{"compound": "first transition state for hydrolysis of the Si-O bond of the SiGe cluster model Si(GeH₃)₃-OH in aqueous solution", "system": "3 further explicit waters, in pure water, associative path; at this point: Si-O forms and H transfer", "method": "B3LYP-D4/C-PCM", "remark": "the vibrations don't confirm a saddle", "Si-O bond distance (bond to the leaving group) [Å]": 1.719, "imag. freq. (abs. value) [cm⁻¹]": 14, "forming Si–O bond distance [Å]": 1.844, "angle between the incoming and leaving groups at the reaction center [degrees]": 88}
{"compound": "cubic ordered Mg₀.₇₅Cd₀.₂₅Te", "space_group": "P4̄3m, cubic", "system": "Sc_{Cd}, an ordered alloy, in the growth that favours it most, with chemical potentials relative to the elements of -2.06 eV for Sc and 0 eV for Cd", "method": "r2SCAN+rVV10 with HSE06 band edges", "remark": "not checked against measurements", "formation energy in the +1 charge state with the Fermi level at the valence band maximum [eV]": -0.61, "formation energy in the -1 charge state with the Fermi level at the valence band maximum [eV]": 5.00, "defect formation energy at mid-gap [eV]": 0.76}
{"compound": "HCl* → Cl* + H* on Cl-precovered Ru(0001) (6.9 Cl atoms/nm²)", "system": "1.02 nm² cell", "method": "optB88-vdW//rev-vdW-DF2", "remark": "the same calculation in rev-vdW-DF2 missed its lab check on clean surfaces' barriers; the saddle is mainly another motion than the bond's breaking; it binds differently on the clean surface; the clean surface's value is doubtful", "transition-state destabilization relative to the clean surface, both energies referenced to the gas (positive = less stable) [eV]": 0.35}
{"compound": "In-Ga-O in the amorphous phase (In:Ga at. ratio 1:5)", "system": "Ga atom (bonded to 4 O; to 5 O without the defect; 3.88 Å from the defect) at an O vacancy (charge 0; the missing O was bonded to 1 In and 2 Ga; nearest metals Ga at 1.3 Å, Ga at 1.4 Å, In at 2.6 Å, Ga at 3.3 Å and In at 3.7 Å)", "method": "r2SCAN", "remark": "such values missed their lab check; a learned potential made the glass; the sign means little, as η is near 1", "⁷¹Ga NMR quadrupolar coupling parameter C_Q [MHz]": -14.9, "EFG tensor asymmetry": 0.93}
{"compound": "CHCHO* + O* → CHCO* + OH* step on the (100) surface of Rh", "method": "RPBE//rev-vdW-DF2", "remark": "not checked against measurements", "energy of reaction with all species adsorbed separately [eV]": -0.44}
{"compound": "bare (101̄0)-oriented β-Si₃N₄ surface", "system": "surface N atom (bonded to 2 Si, and to Hf of the adsorbate; level with the adsorbate-free surface's top heavy atom) beside reacted Hf(NMe2)4 (split into C6H17HfN3 (on N and Si), H (on N) and C2H6N (on Si)), coverage 0.76 per nm²", "method": "HSE06 ΔSCF on r2SCAN+rVV10 geometries", "remark": "its lab check passed, but had no case like this; other products may be lower", "N 1s core ionization energy (relative to the vacuum level of the surface with no adsorbate, calibrated using one experimental peak) [eV]": 402.72, "ΔBE(N 1s) vs. the substrate peak [eV]": -0.87}
{"compound": "Si₀.₅Ge₀.₅(100) (2×1), H-capped on every dimer atom, with 0.8 nm⁻² of extra O added", "system": "recoil ejection of SiO from the surface, kick along the outward normal to the group SiO as a whole with ligands that it shared with its neighbours, which has 3 Si-Ge and 1 O-Si bonds to the surface and whose Si lies 2.83 Å below the highest atom, 1.22 nm² cell at 0 K, one trajectory after a recoil of 10.31 eV", "method": "r2SCAN molecular dynamics", "out-of-plane translational kinetic energy of the SiO group at time 8.09 fs [eV]": 8.85, "out-of-plane translational kinetic energy of the SiO group at time 16.82 fs [eV]": 6.20, "out-of-plane translational kinetic energy of the SiO group at time 27.3 fs [eV]": 4.09, "out-of-plane translational kinetic energy of the SiO group at time 40.8 fs [eV]": 2.97, "out-of-plane translational kinetic energy of the SiO group at time 54.3 fs [eV]": 2.51, "out-of-plane translational kinetic energy of the SiO group at time 70.8 fs [eV]": 2.10}
{"compound": "zincblende ZnS", "system": "Sn_{S}", "method": "DD-RSH-CAM", "(3+/4+) CTL above the VBM [eV]": 1.02, "(3+/4+) CTL below the CBM [eV]": 3.08, "(1+/3+) CTL above the VBM [eV]": 1.12, "(1+/3+) CTL below the CBM [eV]": 2.98, "(0/1+) CTL above the VBM [eV]": 2.15, "(0/1+) CTL below the CBM [eV]": 1.94}
{"compound": "the reaction Sc(cyclo[CCHCHCHCH])Cp2* → ScCp2* + cyclo[CCHCHCHCH]* on Sc/Si-terminated ScSi(010) (axes c < a < b)", "method": "harmonic transition-state theory on rev-vdW-DF2", "remark": "this method missed its lab check on barriers; the saddle has no imaginary mode on a rigid slab; the barrier may be too low, as DFT didn't follow the whole path", "log10 k_b (s⁻¹ per site, unit coverages) at 300 °C": 5.7}
{"compound": "tetragonal PbTiO₃, 180° DW, (110) wall plane, V_O at the wall", "system": "with a and b clamped to SrTiO3, charge +2, defect at (0.5, 0.5, 0) of the non-polar parent's cell, one defect per 91 Å² of wall", "method": "PBEsol on r2SCAN+rVV10 geometries", "remark": "not checked against measurements; uncorrected for its images' field, which can attract the wall", "barrier to the wall stepping through the defect in the more favorable direction [eV]": 0.026, "E_b (wall step through the defect, harder direction) [eV]": 0.026, "overall activation energy for the domain wall to cross the defect, easier direction [eV]": 0.576, "E_a for domain-wall motion past the defect (overall, hard direction) [eV]": 0.577}
{"compound": "α-In₂Se₃-structured Ga₂Se₃ single layer", "system": "at +1% biaxial strain, in a form with both metals fourfold, on the polar form's lattice", "method": "PBEsol", "remark": "not checked against measurements", "energy relative to the polar phase [meV per 5-atom cell]": 66.97}
{"compound": "BCl₃ adsorbate on NH₂-modified α-cristobalite SiO₂(101) (NH₂: 4.9 nm⁻²)", "system": "coverage 0.61 per nm², intact", "method": "r2SCAN+rVV10", "remark": "the surface is metastable, as it has a lower form", "adsorbate net charge from Bader analysis [e]": -0.09, "ΔE_vac on adsorption [eV]": 1.30}
{"compound": "polar orthorhombic (Pca21) Hf0.5Zr0.5O2 with Al on 12.5% of the cation sites and Mo on 6.25% of the cation sites", "system": "stress-free, one quasi-random Hf13Zr13Al4Mo2O64 cell, uniform polarization reversal with the polar and spacer layers swapping roles", "method": "r2SCAN+rVV10", "mean anion displacement relative to the cations [Å]": 0.378, "effective charge per anion over the polarisation reversal path [e]": -1.94}
{"compound": "one adsorbed Sb atom on the bare (100) surface of TiC", "method": "rev-vdW-DF2", "remark": "the same calculation in r2SCAN+rVV10 missed its lab check on barriers", "minimum activation energy for surface diffusion by hopping [eV]": 0.192}
{"compound": "ring-opening step cyclo[C(CC)CCCHCH]* → CHCHC(CC)CC* on Al/Ru-terminated RuAl(110)", "method": "rev-vdW-DF2", "d(C–C) at the saddle point for the bond being cleaved [Å]": 1.94, "modulus of the imaginary harmonic frequency of the transition structure on a rigid slab [cm⁻¹]": 383, "net charge on the adsorbate at the saddle point (Bader partitioning) [e]": -2.21, "ZPE(TS) − ZPE(reactant state) [eV]": -0.10}
{"compound": "amorphous layers of HfO₂ and SiO₂ between TiN(001) contacts with 1.7 × 10¹⁴ cm⁻² of additional oxygen", "system": "Ti atom (bonded to 1 O at 2.02 Å and 4 N at 2.04 to 2.17 Å; 2.2 Å from the defect's centre; in the electrode's outer plane against the amorphous HfO2) at an N vacancy (in the electrode's outer plane against the amorphous HfO2) in a stack", "method": "r2SCAN ΔSCF", "remark": "atoms' shifts narrowly missed their lab check; one small model of the interface; the stack has a lower, rebuilt form", "Ti 2p binding energy shift with respect to the same atom without the defect [eV]": -0.29}
{"compound": "Si-terminated HfSi(210) slab with CHCHC(C)CHCH adsorbed (bulk axes b < c < a)", "method": "rev-vdW-DF2", "closest C(ads)–Si(surf) contact [Å]": 1.87, "closest C(ads)–Hf(surf) contact [Å]": 2.07, "d_max(C-C) within the adsorbate [Å]": 1.47}
{"compound": "hexagonal C1 Mo1", "space_group": "P6̄m2, hexagonal", "system": "vacancy-mediated migration of K, on Mo's site, paired with a vacancy of Mo", "method": "RPBE on r2SCAN geometries", "remark": "not checked against measurements; activation energies built on it missed their lab check", "migration barrier in all three dimensions [eV]": 4.47, "peak energy of the highest impurity–vacancy exchange step, measured from the most strongly bound impurity–vacancy pair [eV]": 4.47}
{"compound": "additional tungsten atom in the amorphous Zr₂Al₂O₇ matrix", "system": "charge +6, Fermi level at mid-gap, mean over cells' lowest sites", "method": "PBEsol on r2SCAN geometries", "remark": "not checked against measurements; a learned potential made the glass", "solution energy referenced to bulk W [eV]": 1.87, "dissolution energy with respect to a free W atom [eV]": -7.28}
{"compound": "orthorhombic Si2 Ti1", "space_group": "Fddd, orthorhombic", "system": "randomly distributed substitutional V on Ti sites, 2.9 per 100 lattice sites, or 9% of the Ti sites", "method": "PBEsol", "typical nearest-neighbor distance d(V–V) [Å]": 4.44, "typical nearest-neighbor distance from V to Ti [Å]": 3.16, "typical nearest-neighbor distance from V to Si [Å]": 2.50, "typical nearest-neighbor distance d(Ti–Ti) [Å]": 3.16, "typical nearest-neighbor distance from Ti to Si [Å]": 2.53, "typical nearest-neighbor distance d(Si–Si) [Å]": 2.51}
{"compound": "reaction AlBr₂I* → AlBrI* + Br* on Al-terminated D023-ZrAl₃(110)", "method": "rev-vdW-DF2", "remark": "this method missed its lab check", "E_a from the adsorbed reactant [eV]": 0.02, "apparent activation barrier, referenced to the gas-phase reactant [eV]": -2.46}
{"compound": "2H-AlN", "system": "(Hf_{Al} + Li_{Al}) complex, charge 0, spin 1/2, about C1 symmetry, nucleus: Al with 4 N at 1.87 to 1.91 Å, 1.91 Å from the atom with the most spin", "method": "HSE06", "²⁷Al C_Q [MHz]": 5.82, "asymmetry parameter of the electric-field-gradient (EFG) tensor": 0.46, "atomic spin population (Voronoi partitioning) [electrons]": 0.001, "l = 0 projected spin population in the atom's PAW sphere [electrons]": -0.003, "l = 1 component of the spin population in the atom's PAW sphere [electrons]": -0.005, "N_d↑ − N_d↓ in the atom's PAW sphere [electrons]": 0.004}
{"compound": "the third transition state in the aqueous cleavage of the Si-O bond of SiF3-OSiH3 (a cluster model of SiO2) by H3PO4", "system": "1 further explicit water, etchant at 1 mol/L, associative path; at this point: H transfer", "method": "ωB97M-V/SMD//B3LYP-D4", "Si–O(leaving group) Wiberg bond index": 0.49, "central Si atomic charge (IAO) [e]": 1.97, "partial charge on the leaving oxygen from intrinsic atomic orbital analysis [e]": -0.92}
{"compound": "In-Zn-O in the amorphous phase (In:Zn at. ratio 1:2)", "system": "O atom (neighbours Zn at 1.91 Å (which has 4 O), In at 2.09 Å (6 O), In at 2.10 Å (6 O)), defect-free, quenched sample 5, 1 eV broadening, energy scale calibrated to ZnO's measured peak", "method": "LAK with a full core hole on r2SCAN geometries", "remark": "not checked against measurements; a learned potential made the glass", "X-ray absorption cross-section σ at O K-edge peak 1 of 2 [Mb]": 0.88, "oxygen K-edge photoabsorption cross section at peak 2 of 2 [Mb]": 0.84}
{"compound": "Ni2Si", "space_group": "Pnma", "system": "free-standing 1.05 nm thick (001) film, 18 atomic layers, both faces Ni-terminated and cut 0.64 Å above the next Si layer", "method": "PBEsol on rescaled r2SCAN geometries", "remark": "not checked against measurements", "energy per atom relative to the bulk crystal at 0 K [eV atom⁻¹]": 0.297, "energy relative to bulk, normalised to the nominal surface area (T = 0 K) [J m⁻²]": 2.35}
{"compound": "In-Ga-O in the amorphous phase (In:Ga at. ratio 2:1)", "system": "O atom (bonded to 4 In; 3.11 Å from the defect) at an O vacancy holding one H (charge -1; as H on metal; the missing O was bonded to 1 In and 2 Ga; nearest metals In at 1.7 Å, Ga at 1.9 Å, Ga at 2.4 Å, In at 3.2 Å and Ga at 3.4 Å)", "method": "r2SCAN", "remark": "such values missed their lab check; a learned potential made the glass; it may ionize in a larger cell; metals trap two of the electrons, and in HSE06 such forms are almost never as stable as charge +1", "electric quadrupole coupling constant C_Q of the O-17 nucleus [MHz]": -0.94, "EFG tensor asymmetry": 0.57}
{"compound": "reaction Ni(CH2CHCH2)(Cp)* + O* → Ni(CH2CHCH2)* + cyclo[CH(O)CHCHCHCH]* on Ni(111)", "method": "RPBE//rev-vdW-DF2", "remark": "the path may rise further; a lower minimum lies just before the saddle; only an estimate, as no saddle converged", "reaction barrier referenced to the separately adsorbed reactants [eV]": 0.42}
{"compound": "gaseous HfCl4(CO)", "system": "name: carbonyltetrachlorohafnium", "method": "binary-encounter-Bethe (BEB) theory on G0W0 levels//ωB97X-D3(BJ)", "remark": "not checked against measurements", "100 eV total electron ionisation (EI) cross-section [Å²]": 19.3, "200 eV total electron ionisation (EI) cross-section [Å²]": 15.2, "500 eV total electron ionisation (EI) cross-section [Å²]": 8.84, "1000 eV total electron ionisation (EI) cross-section [Å²]": 5.34}
{"compound": "Ga₂O₃ (amorphous)", "system": "O atom (bonded to 3 Ga at 1.80 to 1.89 Å), defect-free, quenched sample 8", "method": "LAK on r2SCAN geometries", "remark": "such values missed their lab check; a learned potential made the glass", "electric quadrupole coupling constant C_Q of the O-17 nucleus [MHz]": 4.11}
{"compound": "gaseous CHFI2", "system": "name: fluorodiiodomethane", "method": "binary-encounter-Bethe (BEB) theory on Hartree-Fock orbitals with an ωB97M-V threshold", "remark": "this method missed its lab check", "maximum total electron-impact ionization cross section [Å²]": 12.7}
{"compound": "β-SiC", "system": "Cu_{C}, charge +2, 1 unpaired electron, no free-carrier scattering, 1e20 defects/cm³", "method": "PBEsol (partly with r2SCAN force constants) + T-matrix and Boltzmann transport", "remark": "the same calculation in r2SCAN missed its lab check on dopants that give free carriers; the defect's scattering is probably a little low; leaves out scattering by the defect's spin or reorientation; may not be converged in the phonon mesh; rough, as its electronic state depends on the k-points; sensitive to a small gap between the defect's levels", "κ_ph at 300 K for a 20 nm phonon-boundary scattering length [W/(m K)]": 26.3, "κ_ph at 300 K for a 100 nm phonon-boundary scattering length [W/(m K)]": 50.6, "κ_ph at 300 K for a 1000 nm phonon-boundary scattering length [W/(m K)]": 72.6}
{"compound": "Si₃N₄/GaN (polar faces)", "system": "Ga atom (bonded to 3 N at 1.95 to 1.99 Å and 1 Ga at 2.84 Å; 1.9 Å from the defect's centre; 6.0 Å into the GaN from the interface at the Ga face (0001) of GaN) at an N vacancy (charge 0; spin moment 1 μB; 6.0 Å into the GaN from the interface at the N face (000-1) of GaN) in a stack", "method": "HSE06 ΔSCF", "remark": "atoms' shifts narrowly missed their lab check; one small model of the interface; the mean of any spin-split line", "E_B(Ga 2p) − ⟨E_B⟩(Ga 2p inside defect-free GaN) [eV]": -0.26}